Simulation summary

Q: What does LDA give for a cubic indium nitride(110) slab (slab thickness = 7.1 Å)?
A: The CBM depth below vacuum is 5.05 eV.
As measured, InN (P63mc) has an electron affinity of 5.8 eV.